Simulation summary

When LiYGe2Se4 in #8 is calculated with MPB, on r2SCAN with the gap of HSE06, the smallest distance between the centers of two waveguides for 1310 nm light is 711 nm.
We ran MPB, on r2SCAN with the gap of HSE06 on Mg3Sb2Se6 in #12 and found that its smallest distance between the centers of two waveguides for 1310 nm light is 802 nm.